[HSE] NaLuPo2 in R-3m, (11-20) face, 8.8-Å-thick slab: electron affinity (EA) = 3.10 eV
[LDA] Pb2CdS3 in Cmcm, (001) face, 11.7-Å-thick slab: electron affinity (EA) = 3.83 eV
[HSE] YWN3 in Cmcm, (001) face, 6.0-Å-thick slab: electron affinity (EA) = 3.79 eV
[r²SCAN] LiMgCl2Br in P2_1/m, (010) face, 9.4-Å-thick slab: electron affinity (EA) = 1.90 eV
[LAK] CdAt2 in R-3m, isolated sheet, 1L: electron affinity (EA) = 3.60 eV
[r²SCAN] YAlO3 (yttrium orthoaluminate), film with its surfaces parallel to the (010) planes, ~11 Å thick, indexed on the ordered crystal's axes, outermost O replaced by S: electron affinity (EA) = 4.23 eV
[HSE] Ge4Si in I41/amd, (001) surface, 14.0 Å film, hydrogen-capped: electron affinity (EA) = 3.44 eV
[GGA-PBEsol] Sr2CuOsO6 in I4/m, (100) surface, 5.3 Å film: electron affinity (EA) = 4.13 eV
[HSE] Cu2InAlS4 in I-42m, (100) face, 5.4-Å-thick slab: electron affinity (EA) = 3.39 eV
[PBEsol+D3] Ga3Al3Sb2PAs3 in Cm, (010) face, 12.3-Å-thick slab: electron affinity (EA) = 4.02 eV
[HSE12s] Ru2ZnO6 in P4_2/mnm, (001) face, 9.1-Å-thick slab (remark: doubtful): electron affinity (EA) = 5.85 eV
[HSE06+D3(BJ)] Sb2Te5 in C2/m, sheet, 1 layer: electron affinity (EA) = 4.18 eV